[LDA on r2SCAN+rVV10 geometries] isolated slab with 6 metal-atom layers built from bulk P42/nmc ZrO₂ in the (001) orientation, top and bottom surfaces each with 2 H₂O added per 26 Å², Miller indices of the 3.6 × 3.6 × 5.2 Å cell (remark: not checked against measurements): relative energy of the parent bulk polymorph, referenced to bulk monoclinic P21/c = 54.7 meV per cation
[PBEsol on r2SCAN+rVV10 geometries] isolated slab with 3 metal-atom layers built from bulk P42/nmc Hf₀.₅Zr₀.₅O₂ in the (101) orientation, indexed on a 3.6 × 3.6 × 5.2 Å cell, Hf and Zr in alternate planes, in-plane lattice relaxed, with areas as cut, bare (remark: not checked against measurements): relative energy of the parent bulk polymorph, referenced to bulk monoclinic P21/c = 106.6 meV per cation